At the DFT-r2SCAN level, tetragonal Ta₅VPt₂ (P4̄m2, tetragonal) (collinear AFM, moments changing sign from one (100) plane to the next) shows a magnetic moment of 0.00 μB per atom. According to DFT (LDA), PdN2F14 (I4/m) (+4.5% biaxial strain in the (001) plane) has a volume of 10.9 Å³ per atom. At the DFT-r2SCAN level, cubic NiCd₃ (Pm3̄m, cubic) shows an elastic constant C44 of 44.43 GPa, a Poisson's ratio (Hill average) of 0.359, a longitudinal speed of sound in a polycrystal of 3.756 km/s, a transverse speed of sound in a polycrystal of 1.759 km/s and an elastic Debye temperature of 226.6 K. At the SCAN+rVV10 level, tetragonal Sr₂NiH₄ (I4/mmm, tetragonal) shows a formation energy of -0.46 eV per atom.